Simulation summary

bixbyite In2O3 (Ia-3), vacancy of O, charge +2, atom: In with 5 O at 2.09 to 2.15 Å, 2.4 Å from the defect by HSE06 ΔSCF on r2SCAN geometries (remark: such values missed their lab check, which had only other elements) -> core-level In 3d binding-energy shift (relative to the same site in the perfect crystal) 1.16 eV, core-level In 3d binding-energy shift (relative to the mean over In's sites in the perfect crystal) 1.12 eV
vacancy on an inner site of N in free-standing monolayer WSi2N4 by HSE06 -> most stable charge with Fermi level in mid gap 0.00 e, highest stable charge 1 e, lowest stable charge -1 e